Calculated properties

When GaB₂N₃ [P-6m2] is calculated with r2SCAN+D3(BJ), the lattice constant a is 2.586 Å, the lattice constant c is 22.61 Å, the density is 3.382 g/cm³ and the mean distance to the nearest neighbour is 1.622 Å. We ran rev-vdW-DF2 on AlBN2 [P-6m2] and found that its lattice constant a is 2.879 Å, its lattice constant c is 6.236 Å, its density is 2.441 g/cm³ and its mean distance to the nearest neighbour is 1.662 Å. We ran DFT (PBE) on BaLaGaO₄ [I4mm] (uniaxially strained by -3% along [001]) and found that its lattice constant a is 4.015 Å, its lattice constant c is 12.61 Å, its density is 6.700 g/cm³, its mean distance to the nearest neighbour is 2.155 Å, its shortest distance from O to its first shell of neighbours is 2.011 Å and its mean transverse strain is 1.099 %. We ran DFT (r2SCAN) on MgZnO2 [R-3m] and found that its lattice constant a is 3.000 Å, its lattice constant c is 14.63 Å, its density is 5.315 g/cm³ and its mean distance to the nearest neighbour is 2.107 Å.